First-principles data

According to r²SCAN, RbTlS5 (Cm) has a direction-averaged hole mass mh (harmonic mean) of 1.494 m₀.
According to r²SCAN, Mo2RhIr (Pmmm) (remark: doubtful) has a mean density of states in a window of roughly ±0.2 eV centred on EF of 0.449 states/eV per atom.
At the DFT-LDA level, Sr2AuCu (R3m) shows a mean density of states in a window of roughly ±0.2 eV centred on EF of 0.566 states/eV per atom.
According to MACE-MPA-0 (machine-learned potential), CdSb2 (I4122) ((110)-plane biaxial strain: -0.75%) has a strain energy per atom of 0.725 meV atom⁻¹ and an average in-plane stress (tensile positive) of -0.466 GPa.
According to AM05, In2Ga2N3Sb (R3m) (under an applied pressure of 16 GPa) (remark: doubtful) has a mean density of states in a window of roughly ±0.2 eV centred on EF of 0.272 states/eV per atom.
At the r²SCAN level, Al2NP (Pmc21) (uniaxial strain ∥ [010]: -3%) shows a maximum first-shell N–neighbour separation r_max of 1.975 angstrom and an average lateral strain of 0.807 %.
At the r²SCAN level, Y3S2 (R-3m) shows a ρ_calc of 4.525 g/cm^3, a ⟨dNN⟩ of 2.764 angstrom, a length of lattice vector a of 3.843 angstrom, a lattice parameter c of 28.48 angstrom and a mean first-shell distance at the Y site of 2.768 angstrom.
At the DFT-LDA level, GePSe (P-1) shows a theoretical energy band gap of 0.2 eV.
At the AM05 level, ordered Ti4FeZn0.5Cd0.5 (I4/mmm) shows a mean density of states in a window of roughly ±0.4 eV centred on EF of 0.821 states/eV per atom.
At the WC level, tungsten hemiboride (I4/mcm) ((110)-plane biaxial strain: -1.5%) shows a mean density of states in a window of roughly ±0.2 eV centred on EF of 0.572 states/eV per atom.
At the GGA-PBEsol level, K2HgSiS2Se2 (C2) shows a volume per atom of 25 A^3/atom.
At the HISS+SOC level, HfPt3S8 (P-3m1) shows a theoretical lowest direct band-gap energy E_dir of 2.214 eV.